Simulation summary

crystal, symmetry, theory, energy of formation [eV per atom]
HgTaF6, P-1, rev-vdW-DF2, -2.81
Cu3RuO5, P-1, r2SCAN, -0.82
V3Fe3Sn4, P1, r2SCAN, 0.00
Li2CoN, Immm, PBEsol, -0.36